Task: estimate the r²SCAN ΔSCF on r²SCAN+rVV10 geometries result for an I atom (bonded to Si, and to Si of the surface) of intact adsorbed SiI4 on bare Si(100), with buckled dimers (p(2×2)) (coverage 0.85 per nm²) (remark: its lab check passed, but had no case like this; at best metastable, as a reacted form is lower).
Answer: I 3d5/2 BE (vs. E_vac of the adsorbate-free surface, one-point calibration to experiment) 625.69 eV

Q: What does transition-state theory on optB88-vdW//r²SCAN+rVV10 give for the reaction Ru(EtCp)(NC4H4) → Ru(EtCp)* + NC4H4* (Ru(EtCp)(NC4H4) = (ethylcyclopentadienyl)(pyrrolyl)ruthenium) at a full inhibitor layer of bis(dimethylamino)dimethylsilane (bound by SiMe2(NMe2)2 → SiC6H17N2* + ½ H2; 1.9 per nm²) on bare Ru(0001) surface (10 Pa gas pressure, 1.57 nm² cell) (remark: not checked against measurements; from a constrained structure, not a true saddle; the inhibitors move aside, over an unknown barrier; the top may be a constrained point on the way into the layer; with estimated vibrations)?
A: The common logarithm of the net per-site reaction rate in s⁻¹ at 150 °C, competition from other reactions ignored is -9.1, the common logarithm of the net per-site reaction rate in s⁻¹ at 250 °C, competition from other reactions ignored is -7.8 and the common logarithm of the net per-site reaction rate in s⁻¹ at 350 °C, competition from other reactions ignored is -8.1.

Task: estimate the HSE06 on r²SCAN geometries result for an O atom (bonded to 2 In and 1 Ga; 2.70 Å from the defect) at interstitial H (charge +1; as a hydroxyl; nearest metals Zn at 2.3 Å, Zn at 2.4 Å, Zn at 2.5 Å, In at 2.5 Å and In at 2.7 Å) in InGaZnO4 (amorphous) (remark: such values missed their lab check; a learned potential made the glass).
Answer: ¹⁷O NMR quadrupolar coupling parameter C_Q -4.26 MHz

Q: What does r²SCAN+rVV10 give for a substrate-free HfO2 film 6 cation layers thick, cut parallel to the (001) plane of the monoclinic P21/c crystal (with 3 adsorbed H2O per face in a 26 Å² surface unit cell) (remark: not checked against measurements)?
A: The average bond length d_avg of surface O coordinated to 2 metal atoms is 2.03 Å, the mean Bader charge q_B of μ_2-O at the surface is -1.28 e, the average bond length d_avg of surface O coordinated to 3 metal atoms is 2.09 Å, the mean Bader charge q_B of μ_3-O at the surface is -1.31 e, the mean surface M–(μ_2-OH) distance is 2.16 Å and the average q_Bader of surface OH bound to 2 cations is -0.69 e.

Q: What does r²SCAN+rVV10 give for tetragonal (P42/nmc) ZrO2 with Sc on 6.25% of the cation sites and compensating vacancies on 1.56% of the O sites (clamped to the polar phase's (111) plane at -3% biaxial strain, in its own lowest orientation, one quasi-random Zr30Sc2O63 cell) (remark: this method missed its lab check; the tetragonal cell is distorted, and is tetragonal only on average)?
A: The ΔE vs. polar Pca21 film is -46.8 meV per formula unit.

Task: estimate the scalar-relativistic Hartree-Fock result for the Sc + Os system (two neutral atoms in free space) (head-on approach along the lowest potential curve found, at the stated c.m. energy) (remark: not checked against measurements).
Answer: classical turning point at 300 eV 0.846 Å, classical turning point at 1000 eV 0.625 Å and classical turning point at 3000 eV 0.4451 Å

Q: What does r²SCAN ΔSCF on r²SCAN+rVV10 geometries give for an N atom (in C8H24N4Ta; bonded to 2 C and Ta; accepting an H bond from O; one of 4 alike) of the adsorbed product of the step O-H* + Ta(NMe2)5 → O-Ta(NMe2)4* + HNMe2 on silanol-terminated SiO2 (α-cristobalite, (101) face) with 4.9 single ≡Si–OH sites per nm² (coverage 0.61 × 10¹⁴ cm⁻²) (remark: not checked against measurements; the product may have lower forms)?
A: The core-level N 1s binding-energy shift (relative to N bonded to 2 C and Ta in gaseous Ta(NMe2)5, the mean over its unlike such atoms) is 0.69 eV, the initial-state part of the N 1s shift (relative to N bonded to 2 C and Ta in gaseous Ta(NMe2)5, the mean over its unlike such atoms) is 1.20 eV and the final-state (screening) part of the N 1s shift (relative to N bonded to 2 C and Ta in gaseous Ta(NMe2)5, the mean over its unlike such atoms) is -0.51 eV.

Task: estimate the PBEsol result for the fcc Rh(111) / L12 Al3Sc(111) junction (sequence from the lowest layer up, 13:3 near-coincidence of surface cells, strains within 1.7%, 16° rotation between one crystal's close-packed rows and the next's) (remark: the same calculation in r2SCAN missed its lab check; an idealized interface).
Answer: Rh/Al3Sc work of adhesion, Rh lower and Al3Sc upper 4.33 J m⁻²